YNi4As2 (P42/mnm), neutral Y vacancy, 28-atom cell, from the pure elements
functional: DFT (PBEsol)
E_form: 3.7 eV